Computed values

With r2SCAN meta-GGA, we obtain for Au2In2Ga in P21/m a CIE L* of 87, a CIELAB red-green coordinate a* of -1, a CIELAB b* (+ yellow, − blue) of -3 and a CIELAB chroma C* of 3.
With r2SCAN meta-GGA, we obtain for antiperovskite Ca3SnN a Sn local moment of 0.20 Bohr magnetons.